Calculations on Ba2Ag6In [P-3m1] with mBEEF yield a density of states within about 0.2 eV of the Fermi level of 0.430 states/eV per atom. Experimentally, undoped In2S3 (β, I41/amd) has a band gap of 2.0 eV. With evGW0@r2SCAN, we obtain for Ag_In in corundum-type indium sulfide (1 in 16) (remark: doubtful) a computed widest gap near the Fermi level of 0.758 eV and a computed gap between filled and empty levels of 0.758 eV. Calculations on WPt3 [P6_3/mmc] with OFR2 (remark: doubtful: it includes the strain energy of another functional's geometry) yield a formation energy of -0.22 eV/atom. With r2SCAN meta-GGA, we obtain for Ca substituting for Ba (next to 12 Ag and 6 Au) in Ba2Au5Ag5 [Pmmm] (1 in 4) a density of states within about 0.4 eV of the Fermi level of 0.359 states/eV per atom. With PET-OMat-S (machine-learned potential), we obtain for Sc6BiSe3 [P2_1/m] a bulk modulus of 65 GPa. With r2SCAN+SOC, we obtain for the (10-10) surface of Y3CuAl3Si2 [P-62m] (5.9 Å film) a work function of 3.07 eV. With HSE06 hybrid DFT, we obtain for a (311) film of Ag (about 10 Å thick) a density of states within about 0.2 eV of the Fermi level of 0.231 states/eV per atom. Calculations on Y2Hf2Ir3 [R-3m] with MACE-MPA-0 (machine-learned potential) yield a bulk modulus of 92 GPa.